crystal & space group & system & theory & remark & result \\
\hline
AuCu I & - & (100) in-plane biaxial strain of -4.5% & HSE06 & doubtful & energy difference ΔE with respect to the unstrained lattice 32.15 meV/atom \\
rubidium molybdenum tungsten chloride (Rb$_2$MoWCl$_{12}$) & No. 166 & under biaxial strain of +4.5% in the (0001) plane, other dimensions fixed & PET-OMat-S (machine-learned potential) & - & energy difference ΔE with respect to the unstrained lattice 3.883 meV/atom; ⟨σ$_∥$⟩ (tension positive) 0.363 GPa \\
tin platinum telluride (Sn$_2$PtTe$_6$) & No. 164 & (10$\bar{1}$0) in-plane biaxial strain of -2.4% & r²SCAN+rVV10 & doubtful & energy difference ΔE with respect to the unstrained lattice 6.610 meV/atom \\
Ga6AsP5 & C222 & +1.6% uniaxial strain along [010] & GFN1-xTB (tight binding) & - & energy difference ΔE with respect to the unstrained lattice 1.275 meV/atom; stress along the uniaxial loading direction (positive for tension) 1.146 GPa \\
Zr$_3$PtS$_6$Se$_2$ & No. 156 & under biaxial strain of -4.5% in the (0001) plane, other dimensions fixed & r²SCAN+D3(BJ) & - & energy difference ΔE with respect to the unstrained lattice 56.48 meV/atom; ⟨σ$_∥$⟩ (tension positive) -9.539 GPa \\
tantalum boride (Ta$_3$B$_2$) & No. 127 & +1.5% strain applied along the [100] axis & MACE-MPA-0 (machine-learned potential) & - & energy difference ΔE with respect to the unstrained lattice 3.916 meV/atom; stress along the uniaxial loading direction (positive for tension) 6.519 GPa \\
hafnium zirconium cadmium carbide (HfZrCdC) & No. 38 & applied [100]–[010] shear of +3.38% & SevenNet-0 (machine-learned potential) & - & energy difference ΔE with respect to the unstrained lattice 2.597 meV/atom; stress in shear 1.391 GPa \\
AlBSb2 & R3m & +0.75% biaxial strain in the (10-10) plane & MACE-MPA-0 (machine-learned potential) & - & energy difference ΔE with respect to the unstrained lattice 0.894 meV/atom; ⟨σ$_∥$⟩ (tension positive) 0.800 GPa \\